r2SCAN on HSE06 geometries run on InGaZnO4 (space group P2/m), Rh on Ga's site, Ga and Zn ordered in rows, charge 0, spin 1, about Cs symmetry, nucleus: Rh with 5 O at 2.01 to 2.05 Å, part of the defect and with the most spin (remark: transition-metal guests' couplings missed their lab check; the orbital term is left out, and may be large) finished: isotropic ¹⁰³Rh hyperfine coupling a = 61.6 MHz, axial ¹⁰³Rh hyperfine coupling b (A∥ = a + 2b) = 21.9 MHz